First-principles data

Within BEEF-vdW, a (010)-oriented orthorhombic Mg$_{2}$Cu surface (#70) (4.5 Å thin film) is found to have a D(E) averaged from about 0.2 eV below to about 0.2 eV above E$_{F}$ of 0.497 states/eV per atom. A two-dimensional crystal of monoclinic VPt$_{2}$SSe$_{5}$ (#8) (layer count 1) was studied in r2SCAN (remark: doubtful), where its ionisation energy equals 5.60 eV. Si-site Ga (site 3 of 5) in trigonal Ge$_{2}$Si$_{5}$C (#156) (20% Ga-doped) was studied in WC, where its D(E) averaged from about 0.4 eV below to about 0.4 eV above E$_{F}$ equals 0.163 states/eV per atom. Within PBEsol, Sn substituting for Si (next to 4 Ni and 6 V) in VNiSi (P3m1) (1 in 12) is found to have a cell length a of 3.812 Å, a c-axis length of 9.712 Å, a mean distance between the dopant and its 10 nearest neighbours of 2.664 Å and a ΔV$_{atom}$/V$_{atom}$ of 1.867 %. O-site S in trigonal CaZrTeO$_{6}$ (#149) (1-in-18 replacement) was studied in r2SCAN+D3(BJ)-ATM, where its theoretical max. energy gap near E$_{F}$ equals 2.333 eV and its theoretical HOMO-LUMO gap equals 2.333 eV. Within PBEsol, W-site vanadium in monoclinic WAs$_{2}$ (#12) (1-in-12 replacement) is found to have a D(E) averaged from about 0.4 eV below to about 0.4 eV above E$_{F}$ of 0.418 states/eV per atom. Within HSE12s, I-site Br (site 2 of 4) in monoclinic CdI$_{3}$ (#5) (1-in-36 replacement) is found to have a theoretical max. energy gap near E$_{F}$ of 2.611 eV and a theoretical HOMO-LUMO gap of 2.611 eV. a (001)-oriented orthorhombic SrMg$_{2}$Rh surface (#63) (16.0 Å thin film) was studied in PBEsol, where its D(E) averaged from about 0.2 eV below to about 0.2 eV above E$_{F}$ equals 0.492 states/eV per atom.